First-principles data

Within r2SCAN+rVV10, a free-standing (011) slab of monoclinic (P21/c) HfO2 with 8 cation layers (H2O adsorbed on both faces, 5 per 37 Å² on each) (remark: not checked against measurements) is found to have an interlayer relaxation between cation layers 1 and 2 relative to the bulk (numbered from the surface, averaged over both faces) of 3.8 %, an interlayer relaxation between cation layers 2 and 3 relative to the bulk (numbered from the surface, averaged over both faces) of -1.2 %, an interlayer relaxation between cation layers 3 and 4 relative to the bulk (numbered from the surface, averaged over both faces) of 2.2 % and an interlayer relaxation between cation layers 4 and 5 relative to the bulk (numbered from the surface, averaged over both faces) of -0.5 %.

Within r2SCAN+rVV10, a free-standing (-101) film of 8 cation layers cut from monoclinic (P21/c) ZrO2 (in-plane lattice relaxed, with areas as cut, bare) (remark: this method missed its lab check) is found to have an interlayer relaxation between cation layers 1 and 2 relative to the bulk (numbered from the surface, averaged over both faces) of -13.1 %, an interlayer relaxation between cation layers 2 and 3 relative to the bulk (numbered from the surface, averaged over both faces) of -5.4 %, an interlayer relaxation between cation layers 3 and 4 relative to the bulk (numbered from the surface, averaged over both faces) of 0.9 % and an interlayer relaxation between cation layers 4 and 5 relative to the bulk (numbered from the surface, averaged over both faces) of -3.9 %.

Within r2SCAN+rVV10, an unsupported (100) thin film of I41/amd anatase TiO2 with a thickness of 8 metal-atom layers (double-sided adsorption, 2 H2O per side per (2×1) cell of 72 Å²) (remark: not checked against measurements) is found to have an interlayer relaxation between cation layers 1 and 2 relative to the bulk (numbered from the surface, averaged over both faces) of 0.0 %, an interlayer relaxation between cation layers 2 and 3 relative to the bulk (numbered from the surface, averaged over both faces) of 1.9 %, an interlayer relaxation between cation layers 3 and 4 relative to the bulk (numbered from the surface, averaged over both faces) of -0.9 % and an interlayer relaxation between cation layers 4 and 5 relative to the bulk (numbered from the surface, averaged over both faces) of 1.4 %.

Within r2SCAN+rVV10, a free-standing (010) slab of monoclinic (P21/c) Hf0.5Zr0.5O2 with 6 cation layers (alternately stacked Hf and Zr planes, 1 × (3 O removed, 2 N put in their place) per side per 27 Å² cell) (remark: not checked against measurements) is found to have a relative change in interlayer spacing from the bulk value for cation layers 1 and 2 (layer 1 at the face with the higher vacuum level) of -5.6 %, a relative change in interlayer spacing from the bulk value for cation layers 2 and 3 (layer 1 at the face with the higher vacuum level) of 0.3 %, a relative change in interlayer spacing from the bulk value for cation layers 3 and 4 (layer 1 at the face with the higher vacuum level) of -0.1 %, a relative change in interlayer spacing from the bulk value for cation layers 4 and 5 (layer 1 at the face with the higher vacuum level) of 0.5 % and a relative change in interlayer spacing from the bulk value for cation layers 5 and 6 (layer 1 at the face with the higher vacuum level) of -17.5 %.